Y3Sc3In2N8 (yttrium scandium indium nitride) in Pm, neutral Sc_i, 32-site supercell, all Δμ = 0 relative to the elemental phases
functional: r2SCAN+D3(BJ)-ATM
defect formation energy: 5.10 eV

MnCoAl12 intermetallic in Amm2, neutral v_Al (next to 9 Al and 2 Mn), 28-site supercell, all Δμ = 0 relative to the elemental phases
functional: r2SCAN-L
remark: doubtful: it includes the strain energy of another functional's geometry
defect formation energy: 1.40 eV

Mg3Y3Ag2Zn in P31m, neutral Zn-on-Ag antisite, 27-atom cell, from the pure elements
functional: GGA-PBEsol
defect formation energy: 0.06 eV

Sr2CaNbO6 (strontium calcium niobium oxide) in P2_1/c, neutral Sr_Ca, 40-site supercell, all Δμ = 0 relative to the elemental phases
functional: r2SCAN+D3(BJ)-ATM
defect formation energy: 0.80 eV